With rev-vdW-DF2//r2SCAN+rVV10, we obtain for SiH(NMe2)3 adsorbed on amorphous Al2O3 with 7.2 F per nm² (non-dissociative adsorption, θ = 0.90 nm⁻²) (remark: not checked against measurements; one small patch, and a learned potential made the glass; the surface is metastable, as it has a lower form) an adsorption energy, defined as E(adsorbate/surface) − E(surface) − E(free adsorbate) of -1.72 eV. With transition-state theory on r2SCAN+rVV10 (no better than guessing on published processes), we obtain for the initial uptake of HfCl4 after the inhibitor butylphosphonic acid (100 Pa; a layer with a one-molecule gap in each cell wherever it stays) on clean (001) surface of C54-phase TiSi2 compared with an amorphous SiO2 surface bearing 4.1 OH/nm² (10 Pa precursor partial pressure) (remark: this method missed its lab check on sticking probabilities; first steps on ideal surfaces, not a film's selectivity; one patch of a glass that a learned potential made; the limits are for a further step that takes 1 s or no time; the slab has a lower form; this approach missed its lab check on selectivity; uptake on SiO2 may be too high; uptake on TiSi2(001) is rough) a lower limit of log10 of the uptake rate on TiSi2(001) over that on SiO2 at 250 °C of -3.6, a lower limit of log10 of the uptake rate on TiSi2(001) over that on SiO2 at 350 °C of -5.8, an upper limit of lg(R_TiSi2(001)/R_SiO2) at T = 250 °C of 0.0 and an upper limit of lg(R_TiSi2(001)/R_SiO2) at T = 350 °C of 0.0. Calculations on the gas-phase ligand exchange Cu(iPr-amd) + SiH3N(CH3)2 → Cu(N(CH3)2) + SiH3N(C(CH3)(NCH(CH3)2))(CH(CH3)2) (iPr-amd: N,N'-diisopropylacetamidinate) with transition-state theory with Eckart tunneling on PW6B95-D3(BJ)//ωB97X-D3(BJ) (remark: not checked against measurements; in ωB97M-V at 300 °C it's limited by the products' separation, so only an upper bound; overstated, as the saddle lies below the reactants) yield a base-10 logarithm of the limiting high-pressure rate constant k∞ in cm³ molecule⁻¹ s⁻¹ at 100 °C of -21.3, a base-10 logarithm of the limiting high-pressure rate constant k∞ in cm³ molecule⁻¹ s⁻¹ at 200 °C of -18.9, a base-10 logarithm of the limiting high-pressure rate constant k∞ in cm³ molecule⁻¹ s⁻¹ at 300 °C of -17.2 and a base-10 logarithm of the limiting high-pressure rate constant k∞ in cm³ molecule⁻¹ s⁻¹ at 400 °C of -16.1. Calculations on a near-interface Si dangling bond with three O neighbours in SiO2 on the polar 4H-SiC surfaces (4.6 Å into the amorphous SiO2 from interface 1, the Si face, (0001), of 4H-SiC against SiO2, total charge 0, reaction: Si-H + NH3 → Si-NH2 + H2) with HISS + transition-state theory with a kT/h prefactor (remark: one path at one site in one model; an end point may not be fully relaxed; more than one step, with one saddle converged; not checked against measurements) yield a decadic logarithm of the ZPVE-corrected rate constant of the reverse reaction in s⁻¹ at 125 °C of -20.3 and a decadic logarithm of the ZPVE-corrected rate constant of the reverse reaction in s⁻¹ at 400 °C of -6.5. With DFT-r2SCAN, we obtain for an O atom (bonded to 1 In, 1 Ga and 2 Zn; 2.71 Å from the defect) at an O vacancy holding one H (charge -1; as H on metal; the missing O was bonded to 2 In, 1 Ga and 1 Zn; nearest metals Ga at 1.7 Å, Zn at 2.6 Å, In at 2.6 Å, In at 3.0 Å and Zn at 3.4 Å) in InGaZnO4 in a low-density amorphous state at 4.75 g/cm³ (remark: not checked against measurements; a learned potential made the glass; it may ionize in a larger cell; metals trap two of the electrons, and in HSE06 such forms are almost never as stable as charge +1; includes a lasting rearrangement of the glass; without the cell's charged background, about 0.2 eV higher per unit of positive charge; with the core hole its sign may differ) an initial-state contribution to the O 1s binding energy shift from the average over O atoms in the defect-free film of 0.54 eV and an O 1s binding energy shift without final-state effects, relative to the same atom in the absence of the defect of 0.16 eV. Calculations on the gas-phase reaction RuHI2 → RuI + HI with CCSD(T)//PBE0-D3(BJ) (remark: not checked against measurements; the saddle lies below the separated products; the program warned about an electronic state) yield a one-step activation enthalpy at 298 K of 135.3 kJ/mol. Calculations on PF3* ⟶ PF2* + F* at the Si-terminated (011) facet of RhSi (MnP structure type, lattice constants b < a < c) with rev-vdW-DF2 (remark: not checked against measurements) yield a surface reaction energy ΔE, each adsorbate in its own cell of -0.85 eV. With HSE06+D3(BJ)//r2SCAN+rVV10, we obtain for a single In adatom on a free monolayer of MoS2, with one top S in 16 missing (not reacted with the substrate) (remark: the same calculation in r2SCAN+rVV10 missed its lab check; the program warned about an electronic state) an energy required to remove the adatom from the surface to vacuum as a free atom of 3.02 eV. Calculations on Ti on Al's site in zinc-blende AlP (F-43m) with DFT-HSE06 (remark: less sure for a partly filled d or f shell; this method missed its lab check) yield a donor level (+/0) above Ev of 0.98 eV, a donor level (+/0) below Ec of 1.30 eV, an acceptor level (0/-) above Ev of 2.12 eV and an acceptor level (0/-) below Ec of 0.17 eV. With rev-vdW-DF2//r2SCAN+rVV10, we obtain for bis(ethylcyclopentadienyl)ruthenium adsorbed on bare Ru(0001) surface (supercell area of 1.01 nm²) (remark: this method missed its lab check on desorption; crowded by its periodic images; the adsorbed molecule has a nearly broken bond) a molecular adsorption energy (negative if bound) of -2.21 eV. With one-shot HSE06 on r2SCAN+rVV10 orbitals and geometries, we obtain for brookite TiO2(100) (Pbca, free-standing slab, 6 cation layers) (indices based on a 9.2 × 5.4 × 5.1 Å unit cell, F substituted for 1 O per 28 Å² on each face, 2 F per O removed) (remark: this method missed its lab check; the k-mesh can miss a band edge) an average bulk-referenced IP of the two surfaces of 9.42 eV. Calculations on the dissociative attachment process e + CClBr2I → I⁻ + CClBr2 in the gas phase with r2SCAN-D4//ωB97X-D3(BJ) (remark: not checked against measurements) yield a thermochemical reaction threshold ΔE(0 K) of -1.57 eV. With rev-vdW-DF2, we obtain for oxygen interstitial in the subsurface region of Al3Ti(110) (Al-terminated) (oxygen overlayer of 10.0 atoms/nm² (7 per cell), most loosely bound atom at its most stable interstitial site 2.15–5 Å deep, others left adsorbed) (remark: this method missed its lab check on pure metals; the layer reconstructs the surface, and other reconstructions may be lower; reference state: metastable, as a structure with one of the layer's atoms under the surface lies lower) an energy relative to the adsorbed state O* of 1.38 eV. Calculations on an O atom (bonded to 2 Ga and 1 Zn; 3.03 Å from the defect) at an O vacancy (charge 0; the missing O was bonded to 1 In, 1 Ga and 1 Zn; nearest metals Zn at 1.7 Å, In at 2.0 Å, Ga at 2.6 Å, Zn at 3.2 Å and Ga at 3.6 Å) in amorphous In-Ga-Zn oxide (In:Ga:Zn = 1:3:2) with HSE06 on r2SCAN geometries (remark: such values missed their lab check; a learned potential made the glass) yield a ¹⁷O QCC (C_Q) of 5.68 MHz. Calculations on NiCp2 adsorbed on amorphous HfO2 with 6.7 OH per nm² (non-dissociative adsorption, θ = 0.84 nm⁻²) with HSE06-D3//r2SCAN+rVV10 (remark: not checked against measurements; one small patch, and a learned potential made the glass) yield an adsorption energy, defined as E(adsorbate/surface) − E(surface) − E(free adsorbate) of -1.26 eV. With scalar-relativistic r2SCAN, we obtain for a pair of neutral Co and Br atoms in vacuum (lowest unrestricted SCF solution located) a twice the total spin projection (2S_z) at 0.25 Å of 0.00, a twice the total spin projection (2S_z) at 0.3 Å of 0.00, a twice the total spin projection (2S_z) at 0.35 Å of 2, a twice the total spin projection (2S_z) at 0.4 Å of 2, a twice the total spin projection (2S_z) at 0.45 Å of 4 and a twice the total spin projection (2S_z) at 0.5 Å of 0.00.